Computed values

r2SCAN+rVV10 gives O16 Os2 Sn3 Ti3 [Pmm2, No. 25] a density of 7.07 g/cm³ and an atomization energy per atom of 5.90 eV/atom.

r2SCAN gives In1 Nb6 Rh1 [Pm$\bar{3}$, No. 200] a density of 9.03 g/cm³, a formation energy ΔE$_{cp}$ relative to the most competing phases of 30 meV atom⁻¹, an atomization energy per atom of 5.95 eV/atom and a Fermi-level density of states of 1.12 per eV per atom.

r2SCAN predicts that Cs2Na2SnSi11As10P2 [Pm] has an atomic volume of 27.8 Å^3/atom.

r2SCAN gives Cd2 P5 [F$\bar{4}$3m, No. 216] a theoretical E$_{g}$ of 1.15 eV.